DFT results

| Crystal | Functional | Remark | Result |
|---|---|---|---|
| InAlP (62.5% In)/In0.5Ga0.5As0.6875P0.3125 interface, (001) orientation, at the in-plane lattice constant of In0.625Al0.375P | HSE06+SOC | - | valence-band offset (first layer minus the second layer) -0.599 eV; calculated bandgap of the second layer 1.07 eV |
| Hg0.25Mg0.75Se0.75Te0.25/In0.1875Al0.8125As0.375Sb0.625 interface, (110) orientation, at the in-plane lattice constant of GaSb | HSE06+SOC | - | valence-band offset (first layer minus the second layer) -1.19 eV; calculated bandgap of the first layer 1.83 eV; calculated bandgap of the second layer 1.45 eV |
| GaAs/Hg0.5Zn0.5S on GaAs(110) | HSE06+SOC | - | valence-band offset (first layer minus the second layer) 1.02 eV; calculated bandgap of the first layer 1.30 eV; calculated bandgap of the second layer 1.57 eV |
| Cd0.125Zn0.875O/ZnO on Cd0.125Zn0.875O(0001) | HSE06+SOC | this method failed a lab check: barrier for holes | valence-band offset (first layer minus the second layer) 0.0779 eV |
| LaScO3/KTa0.75Sb0.25O3 interface, (001) orientation, at the in-plane lattice constant of KTa0.75Sb0.25O3 | a dielectric-dependent hybrid+SOC | - | valence-band offset (first layer minus the second layer) 0.463 eV; calculated bandgap of the first layer 6.21 eV; calculated bandgap of the second layer 4.12 eV |
| SrTiO3/YInO3 interface, (001) orientation, at the in-plane lattice constant of YInO3 | a dielectric-dependent hybrid+SOC | - | valence-band offset (first layer minus the second layer) 0.229 eV; calculated bandgap of the first layer 3.34 eV; calculated bandgap of the second layer 4.80 eV |
| β-Ga2O3/β-(Al0.375Ga0.625)2O3 interface, (001) orientation, at the in-plane lattice constant of β-(Al0.375Ga0.625)2O3 | a dielectric-dependent hybrid+SOC | this method failed a lab check: barrier for holes | valence-band offset (first layer minus the second layer) 0.0394 eV |
| AlN/AlGaN (93.75% Al) interface, (0001) orientation, at the in-plane lattice constant of AlN | HSE06+SOC | this method failed a lab check: barrier for holes | valence-band offset (first layer minus the second layer) -0.0225 eV |